DFT results

DFT-PBEsol gives fergusonite yttrium orthoniobate(0 1 0) (film 16.4 angstroms in thickness) an ionization potential of 7.1 eV. PBE+D3(BJ) gives the (11-20) surface of MgInAlO4 (R3m) (8.3 Å film) an ionization potential of 5.6 eV. DFT-PBE gives MnZnTe₂(112̄0) (R3m) (film 6.5 angstroms in thickness) (remark: not the ground state) an ionization potential of 4.5 eV. PBE+D3(BJ) gives an atomically thin sheet of W₂SSe₃ (P2/m) (1-layer slab) (remark: doubtful) an ionization potential of 5.3 eV. DFT-PBE predicts that Mg₅CdO₆(1 0 0) (C2/m) (film 4.6 angstroms in thickness) has an ionization potential of 3.8 eV. DFT-r2SCAN gives zinc tin nitride(1 0 0) (Pca2₁) (film 14.8 angstroms in thickness) an ionization potential of 5.2 eV. DFT (LDA) gives monoclinic KO₃Cl(0 1 0) (film 8.4 angstroms in thickness) an ionization potential of 6.9 eV. PBE0@PBE predicts that pyrite-type CdSe₂(0 0 1) (film 6.7 angstroms in thickness) has an ionization potential of 5.9 eV. DFT (LDA) gives an atomically thin sheet of 4H-tin(IV) sulfide (1-layer slab) an ionization potential of 7.2 eV. As measured, SnS2 (P-3m1) has an ionisation energy of 6.54 eV. DFT (LDA) gives SnSi₃(101̄0) (P3̄m1) (14.0 Å film with H-terminated surfaces) an ionization potential of 4.3 eV. DFT-PBE predicts that NaCl-type lutetium mononitride(0 0 1) (film 11.7 angstroms in thickness) has an ionization potential of 3.3 eV. DFT (LDA) gives SnGe(1 0 0) (Pmma) (6.5 Å film with H-terminated surfaces) an ionization potential of 4.7 eV.